DFT results

Cl$_{3}$HK$_{2}$Na$_{2}$ (space group I4/mmm) was studied in MACE-MPA-0 (machine-learned potential), where its enthalpy of formation equals -1.48 eV atom⁻¹.
Within PBE+D3(BJ), ZrMo2O8 (space group P-3m1) is found to have an enthalpy of formation of -2.40 eV atom⁻¹.
MoSe$_{4}$Ta (space group Cm) was studied in SevenNet-l3i5 (machine-learned potential) (remark: doubtful: it includes the strain energy of another functional's geometry), where its enthalpy of formation equals -0.72 eV atom⁻¹.
Within PBEsol, LiNiSSe (space group P3m1) is found to have an enthalpy of formation of -0.65 eV atom⁻¹.
MnFe4B2Si (space group I4/mcm) was studied in LDA (remark: doubtful: it includes the strain energy of another functional's geometry), where its enthalpy of formation equals -0.44 eV atom⁻¹.
platinum diselenide (space group Pa$\bar{3}$) was studied in PBEsol, where its enthalpy of formation equals -0.24 eV atom⁻¹.
CN$_{6}$SiZr$_{8}$ (space group C2/m) was studied in PBEsol, where its enthalpy of formation equals -1.44 eV atom⁻¹.
Cr$_{4}$FeN$_{2}$Ru$_{3}$ (space group I4/mmm) was studied in r2SCAN+rVV10 (remark: doubtful: it includes the strain energy of another functional's geometry), where its enthalpy of formation equals 0.10 eV atom⁻¹.